DFT results

[HSEsol] Mo2RuTe4 (space group P-1), (001) surface, 14.1 Å film (remark: doubtful: it includes the strain energy of another functional's geometry): surface energy per unit area = 0.31 J/m²
[GGA-PBEsol] Nb3Se4 (space group P63/m), (0001) surface, 5.1 Å film: workfunction = 4.38 eV
[r²SCAN] NiIrNb6 (space group Pm-3), Ag incorporated on the Ir sublattice, 1 in 4: cell parameter a = 5.120 angstrom, average of the 12 shortest interatomic distances from the doping site = 2.902 angstrom, change in average atomic volume = 0.652 %
[HSE] InBa3Sb2O9 (space group P-3m1), neutral Ba vacancy (site 1 of 2), 45-atom cell, from the pure elements (remark: doubtful: it includes the strain energy of another functional's geometry): formation energy = 4.53 eV
[HSE] Sn2GeSi (space group P63mc), neutral Sn vacancy (next to 1 Ge and 3 Sn), 32-atom cell, from the pure elements (remark: doubtful: it includes the strain energy of another functional's geometry): formation energy = 1.15 eV
[HSE] Cu2Mg2Ca3P4 (space group P-3m1), neutral Cu vacancy, 33-atom cell, from the pure elements (remark: doubtful: it includes the strain energy of another functional's geometry): formation energy = 1.00 eV
[r²SCAN] In6P5As (space group Pmm2): cell parameter a = 4.201 angstrom, lattice parameter b = 12.61 angstrom, unit cell dimension c = 5.934 angstrom
[HSE] eulytite-type Bi4Ge3O12, Cr incorporated on the Bi sublattice, 1 in 8: calculated maximum gap around the Fermi energy = 4.022 eV, calculated ε(lowest unoccupied) − ε(highest occupied) = 4.022 eV, M_tot per cell = 3 μ_B, largest on-site spin moment = 2.528 μ_B [measured: undoped Bi4Ge3O12 (eulytite, I-43d): band gap 4.1 eV (298 K, approximate value)]
[r2SCAN+rVV10] NiNb8(100) surface (space group I4/mmm), 4.8 Å film (remark: doubtful): mean density of states in a window of roughly ±0.2 eV centred on E_F = 1.203 states/eV per atom
[TASK] PdPtMg2 (space group Cmmm), neutral antisite Pd on the Pt sublattice, 32-atom cell: mean density of states in a window of roughly ±0.4 eV centred on E_F = 0.222 states/eV per atom
[HSE] TaTi4C5 (space group I4/m), neutral C vacancy (next to 1 Ta and 5 Ti), 30-atom cell, from the pure elements (remark: doubtful: it includes the strain energy of another functional's geometry): formation energy = 0.73 eV
[r²SCAN] TlFeBr4 (space group Pnna), (001) surface, 10.1 Å film (remark: not the ground state): electron affinity (EA) = 5.46 eV
[r²SCAN] Al3In2As4Sb (space group I-4m2), Te incorporated on the As sublattice (site 2 of 2), 1 in 12: energy of substitution = 1.20 eV
[r²SCAN] Sn6Ni4Y(001) surface (space group I-42m), 4.6 Å film: workfunction = 4.42 eV
[r2SCAN+D3(BJ)] Ga3NPAs (space group Cm), Sb incorporated on the As sublattice (site 1 of 2), 1 in 6: mean density of states in a window of roughly ±0.4 eV centred on E_F = 0.031 states/eV per atom
[GGA-PBEsol] WV, (001) slab, about 9 Å thick ({110} on the underlying cubic axes), with Hf for the outermost V: workfunction = 4.70 eV
[r2SCAN+rVV10] Sn3Mg6Sr2 (space group P31m), neutral antisite Sn on the Sr sublattice, 33-atom cell, from the pure elements: formation energy = 2.80 eV
[PBEsol+DMFT] MnSn2Te4 (space group C2/m): largest persistent d-electron local moment in the paramagnet = 3.692 μ_B, largest instantaneous d-shell magnetic moment = 3.820 μ_B
[r²SCAN] L12 NiFe3 (space group Pm-3m), neutral antisite Fe on the Ni sublattice, 32-atom cell: average outward movement of the atoms coordinating the defect site = 0.018 angstrom, maximum displacement of a host atom from its unrelaxed position = 0.018 angstrom
[GGA-PBEsol] CoPtCu4 (space group P-3m1), (10-10) surface, 4.5 Å film: mean density of states in a window of roughly ±0.2 eV centred on E_F = 0.769 states/eV per atom, electron spin polarization in an energy window around E_F = -42.00 %, largest on-site spin moment = 1.720 μ_B
[GGA-PBEsol] PdRh(11-20) surface (space group P3m1), 6.8 Å film: workfunction = 4.78 eV
[MVS] CuSiO3 (space group Pmma), P substituting for Si, 12.5% P (remark: not the ground state): M_tot per cell = 7 μ_B, largest on-site spin moment = 0.633 μ_B
[HSE] WPdP2(11-20) surface (space group P63/mmc), 8.5 Å film: calculated energy gap = 0.00 eV
[TM] Al4Ga3AgSr2 (space group P-4m2), Cd incorporated on the Ag sublattice, 1 in 4 (remark: doubtful: it includes the strain energy of another functional's geometry): energy of substitution = 0.16 eV